DFT-r2SCAN predicts that La2CoGaO6 (space group R-3) has a total magnetic moment per atom of 0.00 μ_B/atom.

DFT-r2SCAN gives orthorhombic Tl₂NiO₄ (space group Pnma) a total magnetic moment per atom of 0.00 μ_B/atom.

DFT-PBE predicts that trigonal V₂Ti₃S₂Se₈ (space group P3m1) has a total magnetic moment per atom of 0.06 μ_B/atom.

DFT-PBE gives orthorhombic Fe₁₀YGe₂ (space group Immm) a total magnetic moment per atom of 1.62 μ_B/atom.